DFT results

We ran DFT (r2SCAN) on the Nb-Al compound NbAl$_2$ (space group P2/m) and found that its density of states within about 0.4 eV of the Fermi level is 0.385 states/eV per atom.

We ran hybrid DFT (HSE06) on a (110)-oriented surface of Fe-Pt-Pd compound Fe$_5$Pt$_4$Pd (space group P4/mmm) (7.6 Å thick film) (remark: doubtful: it includes the strain energy of another functional's geometry) and found that its surface energy is 1.93 J/m².

We ran BLYP on a (11-20)-oriented surface of Hf-Zr compound HfZr$_2$ (space group P6/mmm) (9.9 Å thick film) and found that its density of states within about 0.2 eV of the Fermi level is 1.386 states/eV per atom.

We ran DFT (LDA) on a neutral As vacancy (site 2 of 3) in InAl3PAs3 (space group P3m1) (32-atom cell, from the pure elements) (remark: doubtful: it includes the strain energy of another functional's geometry) and found that its formation energy is 3.94 eV.

When the (010) surface of Sr2CaGa2Ge2 (space group Immm) (11.6 Å film) is calculated with r²SCAN-L (remark: doubtful: it includes the strain energy of another functional's geometry), the surface energy is 0.90 J/m².

When a neutral La-on-Al antisite in La6Al2O (space group Fm-3m) (36-atom cell, from the pure elements) is calculated with hybrid DFT (HSE06) (remark: doubtful: it includes the strain energy of another functional's geometry), the formation energy is 2.09 eV.

We ran DFT (r2SCAN) on the Ti-Ta-Pt compound Ti$_2$TaPt$_3$ (space group Imma) and found that its density of states within about 0.4 eV of the Fermi level is 0.787 states/eV per atom.

We ran DFT-PBEsol on Ge$_2$Pt$_3$SiTi$_3$ (space group Imm2) and found that its hole mass (harmonic mean over directions) is 0.683 m_e, its shear modulus (Hill average) is 67.38 GPa, its Young's modulus (Hill average) is 178.7 GPa, its Poisson's ratio (Hill average) is 0.326 and its longitudinal speed of sound in a polycrystal is 5.170 km/s.

We ran MS0 on the Mg-Ta-Ir-Zn compound MgTaIrZn (space group F-43m) and found that its calculated gap between filled and empty levels is 0.031 eV.

We ran r²SCAN+D3(BJ) on the As$_2$O$_6$Sr (10-11) surface (space group P6$_3$/mcm) (3.9 Å thick film) and found that its surface energy is 0.83 J/m².

When the point defect Mn$_{Si}$ in akimotoite (MgO$_3$Si) (sublattice concentration 1/8) is calculated with DFT-PBEsol, the substitution energy is 3.13 eV.

When a neutral C vacancy in YFeC (space group P42/mmc) (24-atom cell, from the pure elements) is calculated with TM (remark: doubtful: it includes the strain energy of another functional's geometry), the formation energy is 1.60 eV.

When a (001)-oriented surface of Ca-Mg-In compound CaMgIn (space group Pnma) (4.4 Å thick film) is calculated with r²SCAN+SOC (remark: doubtful: it includes the strain energy of another functional's geometry), the surface energy is 0.76 J/m².

When a (11-20)-oriented surface of Fe-Co-Ni compound Fe$_3$CoNi (space group R3m) (7.4 Å thick film) is calculated with DFT (r2SCAN) (remark: not the ground state), the magnetic moment is 2.23 μB per atom.

When the (110) surface of RbAgC2 (space group P4/mmm) (12.6 Å film) is calculated with hybrid DFT (HSE06), the surface energy is 0.13 J/m².

When the neutral point defect V$_{O}$ in Ba$_2$Mg$_2$OSb$_2$ (space group P6$_3$/mmc) (supercell size: 42 atoms) is calculated with DD-RSH-CAM (remark: doubtful), the calculated widest gap near the Fermi level is 0.786 eV.

We ran DFT (r2SCAN) on Cl$_5$O$_2$Y$_2$ (space group Cmmm) and found that its formation energy is -1.75 eV per atom.

We ran DFT-PBEsol on the (100) surface of Ba3Pb5 (space group Cmcm) (11.1 Å film) and found that its work function is 2.53 eV.

When the neutral point defect V$_{Ta}$ (next to 12 Co, 3 Ta and 1 W) in Ta-W-Co compound Ta$_3$WCo$_8$ (space group P3m1) (supercell size: 36 atoms) is calculated with DFT-PBEsol, the mean outward shift of the defect site's first shell of neighbours is -0.042 Å and the largest shift of a host atom is 0.288 Å.

When the AcClO (100) surface (space group P4/nmm) (10.5 Å thick film) is calculated with DFT-PBEsol, the ionization energy is 5.09 eV.

When CdGa$_2$GeN$_4$ (space group I-42m) is calculated with rSCAN (remark: doubtful), the hole mass (harmonic mean over directions) is 0.411 m_e.

When the neutral point defect V$_{Se}$ (site 5 of 8) in lead cadmium tin selenide (Pb$_4$Cd$_3$SnSe$_8$) (space group Pm) (supercell size: 32 atoms) is calculated with HSE12s, the calculated widest gap near the Fermi level is 0.761 eV and the calculated gap between filled and empty levels is 0.761 eV.

We ran DFT (r2SCAN) on the ordered PbSn$_2$S$_{1.5}$Se$_{1.5}$ (110) surface (space group P2/m) (10.8 Å thick film) and found that its surface energy is 0.26 J/m².

We ran DFT (r2SCAN) on the neutral point defect In$_{P}$ (next to 3 B) in B$_4$InP$_5$ (space group Cm) (supercell size: 30 atoms) and found that its density of states within about 0.4 eV of the Fermi level is 0.114 states/eV per atom.